First-principles data

* hydrolytic cleavage by liquid water of the Si–N bond in Si(OSiH3)3-NHSiH3 (a molecular model of SiO_xN_y), 3 additional explicit water molecules, pure water, associative pathway, not the lowest one found: ωB97M-V/C-PCM//B3LYP-D4 (remark: this method missed its lab check; ωB97M-V's Si-N barriers are far below those from measured etch rates) effective activation Gibbs energy at 25 °C (maximum rise above the lowest preceding minimum, reactants included) 99.4 kJ mol⁻¹
* the aqueous cleavage of the Ge-O bond of Ge(OH)3-OSiH3 (a cluster model of SiGe's oxide) by HF2⁻, 3 further explicit waters, etchant at 1 mol/L, an alternative to the lowest path found, associative path: r²SCAN-D4/SMD//B3LYP-D4 (remark: this method missed its lab check; the vibrations don't confirm a saddle) effective activation Gibbs energy at 25 °C (maximum rise above the lowest preceding minimum, reactants included) 31.5 kJ mol⁻¹
* Si-H bond cleavage in Si(GeH3)(OH)2-H (a cluster model of SiGe) by F⁻ in aqueous solution, 3 added explicit waters, c(etchant) = 1 mol/L, associative path instead of the lowest path located: ωB97M-V/SMD//B3LYP-D4 (remark: this method missed its lab check) effective activation Gibbs energy at 25 °C (maximum rise above the lowest preceding minimum, reactants included) 77.4 kJ mol⁻¹
* the aqueous cleavage of the Ti-N bond of Ti(OOH)(OH)2-NHTi(OH)3 (a cluster model of titanium nitride in peroxide) by OH⁻, 3 further explicit waters, etchant at 1 mol/L, hydrolysis: ωB97M-V/SMD//B3LYP-D4 (remark: this method missed its lab check; the metal has fewer neighbors than in many solids, so may react far more easily than its film; the metal may hold too few waters; ωB97M-V's barriers on metals are below measured ones; forms with a further bridge, which can be much lower, were left out) effective activation Gibbs energy at 25 °C (maximum rise above the lowest preceding minimum, reactants included) 11.6 kJ mol⁻¹, log10 of the Eyring rate constant per bond (s⁻¹) at 25 °C and 1 M etchant 10.8
* aqueous cleavage of the Sn-O bond of Sn(OH)3-OIn(OH)2(H2O) (a cluster model of an oxide of In, Ga, Zn or Sn, such as IGZO or ITO) by H2O2 (keeping its O-O bond), pathway with the entering group first bound to the metal, at 1 M etchant with 3 more explicit waters: r²SCAN-D4/SMD//B3LYP-D4 (remark: this method missed its lab check; the metal has fewer neighbors than in many solids, so may react far more easily than its film; the metal may hold too few waters; ωB97M-V's barriers on metals are below measured ones; forms with a further bridge, which can be much lower, were left out) effective activation Gibbs energy at 25 °C (maximum rise above the lowest preceding minimum, reactants included) 43.2 kJ mol⁻¹, log10 of the Eyring rate constant per bond (s⁻¹) at 25 °C and 1 M etchant 5.2
* Hf–O cleavage reaction HfF3–OSi(OH)3 + H2O2 in water (hafnium silicate cluster model, O–O bond unbroken), pathway with the entering group first bound to the metal, at 1 M etchant with 3 more explicit waters: ωB97M-V/SMD//B3LYP-D4 (remark: this method missed its lab check; the metal has fewer neighbors than in many solids, so may react far more easily than its film; the metal may hold too few waters; ωB97M-V's barriers on metals are below measured ones; forms with a further bridge, which can be much lower, were left out) effective activation Gibbs energy at 25 °C (maximum rise above the lowest preceding minimum, reactants included) 60.3 kJ mol⁻¹, log10 of the Eyring rate constant per bond (s⁻¹) at 25 °C and 1 M etchant 2.2
* oxidation of the Si-Si bond in the SiGe cluster model SiH(GeH3)2-SiH3 by aqueous H2O2, 3 additional explicit water molecules, 1 M etchant, stepwise oxidation, alternative to the lowest pathway found: LC-ωPBE-D3(BJ)/SMD//B3LYP-D4 (remark: this method missed its lab check) effective activation Gibbs energy at 25 °C (maximum rise above the lowest preceding minimum, reactants included) 154.0 kJ mol⁻¹
* neutral Si–Ge bond hydrolysis in Si(GeH3)2F–GeH3 (SiGe cluster model) in water, model with 3 extra explicit waters, reacting associatively in pure water: r²SCAN-D4/SMD//B3LYP-D4 (remark: this method missed its lab check; ωB97M-V's barriers for Ge and SiGe are far above those from measured etch rates) effective activation Gibbs energy at 25 °C (maximum rise above the lowest preceding minimum, reactants included) 79.0 kJ mol⁻¹, common logarithm of the transition-state theory (TST) rate per bond per second in pure water at 25 °C -1.0
* the aqueous cleavage of the Ti-N bond of Ti(OH)3-NHTi(OH)3 (a cluster model of the oxidised surface of a nitride of Ti) by H2SO4, 3 further explicit waters, etchant at 1 mol/L, its parts already together, a path on which the metal first binds the new group: r²SCAN-D4/SMD//B3LYP-D4 (remark: this method missed its lab check; rough, as its top isn't a saddle; the metal has fewer neighbors than in many solids, so may react far more easily than its film; the metal may hold too few waters; ωB97M-V's barriers on metals are below measured ones; forms with a further bridge, which can be much lower, were left out) effective activation Gibbs energy at 25 °C (maximum rise above the lowest preceding minimum, reactants included) 39.0 kJ mol⁻¹, log10(k_Eyring/s⁻¹) per bond at 25 °C with 1 mol/L pre-associated etchant 6.0
* Ga–P bond-breaking step in the wet etching of GaP (modeled by the Ga(OH)2(H2O)-PH2 cluster) by CH3COOH(aq), 3 additional explicit water molecules, 1 M etchant, alternative to the lowest pathway found, incoming group binds to the metal first: ωB97M-V/SMD//B3LYP-D4 (remark: this method missed its lab check; the metal has fewer neighbors than in many solids, so may react far more easily than its film; the metal may hold too few waters; ωB97M-V's barriers on metals are below measured ones) effective activation Gibbs energy at 25 °C (maximum rise above the lowest preceding minimum, reactants included) 81.9 kJ mol⁻¹
* Si(CH3)3-OSi(OH)3 (a model compound for silanized oxides or low-k films) undergoing Si–O cleavage by H2F3⁻ in aqueous medium, adduct-free direct pathway, 1 M etchant, 3 added explicit waters: ωB97M-V/C-PCM//B3LYP-D4 (remark: this method missed its lab check) effective activation Gibbs energy at 25 °C (maximum rise above the lowest preceding minimum, reactants included) 86.5 kJ mol⁻¹, log10 of the Eyring rate constant per bond (s⁻¹) at 25 °C and 1 M etchant -2.4
* the aqueous cleavage of the Si-Si bond of SiH2(SiH3)-SiH3 (a cluster model of silicon) by OH⁻, 3 further explicit waters, etchant at 1 mol/L, associative path: ωB97M-V/SMD//B3LYP-D4 (remark: this method missed its lab check) effective activation Gibbs energy at 25 °C (maximum rise above the lowest preceding minimum, reactants included) 54.0 kJ mol⁻¹, log10 of the Eyring rate constant per bond (s⁻¹) at 25 °C and 1 M etchant 3.3, base-10 logarithm of the second-order rate constant per bond in L/(mol·s) from the Eyring equation at 25 °C and infinite dilution 3.3
* silicon nitride wet-etch step in which water, aided by H3PO4, cleaves the Si-N bond of the model cluster SiF3-NH2 in aqueous solution, 3 extra explicit H2O, [etchant] = 1 M, associative pathway: LC-ωPBE-D3(BJ)/SMD//B3LYP-D4 (remark: this method missed its lab check; ωB97M-V's Si-N barriers are far below those from measured etch rates) Gibbs free energy of activation ΔG‡ at 25 °C for the greatest climb from the reactants or any previously reached minimum (whether or not on the path) 75.2 kJ mol⁻¹, log10 of the Eyring rate constant per bond (s⁻¹) at 25 °C and 1 M etchant -0.4
* oxidation of Si(OH)3–GeH3 (SiGe model cluster) at the Si–Ge bond by CH3COOOH(aq), 3 additional explicit water molecules, 1 M etchant, stepwise oxidation: r²SCAN-D4/SMD//B3LYP-D4 (remark: this method missed its lab check; ωB97M-V's barriers for Ge and SiGe are far above those from measured etch rates) effective activation Gibbs energy at 25 °C (maximum rise above the lowest preceding minimum, reactants included) 70.3 kJ mol⁻¹, log10 of the Eyring rate constant per bond (s⁻¹) at 25 °C and 1 M etchant 0.5
* OH⁻-induced Si–Si cleavage of Si(SiH3)F2-SiH3 in water (cluster model for Si), 3 added explicit waters, c(etchant) = 1 mol/L, associative path instead of the lowest path located: PBE0-D3(BJ)/SMD//B3LYP-D4 (remark: this method missed its lab check) effective activation Gibbs energy at 25 °C (maximum rise above the lowest preceding minimum, reactants included) 43.7 kJ mol⁻¹
* the aqueous oxidation of the Si-Ge bond of SiH2(OH)-Ge(SiH3)3 (a cluster model of SiGe) by H2O2, 3 further explicit waters, etchant at 1 mol/L, an alternative to the lowest path found, multistep oxidation: PBE0-D3(BJ)/SMD//B3LYP-D4 (remark: this method missed its lab check; ωB97M-V's barriers for Ge and SiGe are far above those from measured etch rates) effective activation Gibbs energy at 25 °C (maximum rise above the lowest preceding minimum, reactants included) 77.9 kJ mol⁻¹